First-principles data

formula	system	theory	result
diamond (C)	Ag_C, charge +1, spin 1, about C3v symmetry, nucleus: C with 4 C at 1.51 to 1.56 Å and 1 Ag at 2.50 Å, 1.51 Å from the atom with the most spin, mean of 3 alike	HSE06	A_iso(¹³C) -8.42 MHz; dipolar ¹³C hyperfine coupling constant T (A∥ = a_iso + 2T) 0.63 MHz; local spin population from Voronoi analysis -0.002 electrons; net s-electron spin within the atom's projector augmented-wave sphere -0.003 electrons; spin-up minus spin-down p occupation in the atom's PAW sphere -0.008 electrons
4H-SiC	Au_i, 4H polytype, charge +2, spin 1/2, about Cs symmetry, nucleus: C with 3 Si at 1.82 to 1.83 Å and 1 Au at 2.04 Å, 3.63 Å from the atom with the most spin	DD-PBE0 on HSE06 geometries	A_iso(¹³C) 2.76 MHz; dipolar ¹³C hyperfine coupling constant T (A∥ = a_iso + 2T) 9.00 MHz; local spin population from Voronoi analysis 0.089 electrons